DFT results

At the HSE06 on r2SCAN+rVV10 geometries level, a free-standing (101) slab of polar orthorhombic (Pca21) Hf$_{0.5}$Zr$_{0.5}$O$_2$ with 6 cation layers (polarization along c, alternating Hf and Zr planes, 1×2 supercell, 1 O²⁻ moved from the negative to the positive surface per 74 Å² cell) (remark: not checked against measurements; the k-mesh can miss a band edge) shows an ionization energy (IE) of the surface toward which the polarization points of 7.45 eV, an ionization energy of the negative polar surface of 6.80 eV, a P+ surface electron affinity of 2.48 eV, an electron affinity (EA) on the face with negative polarisation charge of 1.82 eV and a theoretical energy gap (counting any surface states) of 4.98 eV. According to one-shot HSE06 on r2SCAN+rVV10 orbitals and geometries, a free-standing (110) film of 12 cation layers cut from monoclinic (P21/c) HfO2 (bare) (remark: not checked against measurements; the k-mesh can miss a band edge) has an ionization energy averaged over both surfaces of 6.83 eV, an electron affinity averaged over both surfaces of 1.51 eV and a theoretical energy gap (counting any surface states) of 5.32 eV.